DFT results

[MS1] NaKInGaF6 (F-43m) (remark: doubtful: the cell and its end members may not have kept one structure): formation energy referenced to the Fm-3m phases of NaIn2GaF6 and NaK2GaF6 = 0.369 meV per atom